DFT results

When Li in an interstitial position in Al$_7$BN$_8$ (Cm) (ordered phase of the alloy) is calculated with HSE06, the minimum Li–N interatomic distance in charge state +1 is 1.83 Å and the minimum Li–N interatomic distance in charge state 0 is 1.81 Å.

We ran r2SCAN on Li in an interstitial position in GaAl$_7$N$_8$ (Cm) (ordered phase of the alloy) and found that its minimum Li–N interatomic distance in charge state +1 is 1.93 Å.

We ran HSE06 on interstitial Li in YAl3N4 (Cm) (an ordered alloy) and found that its minimum Li–N interatomic distance in charge state +1 is 2.07 Å.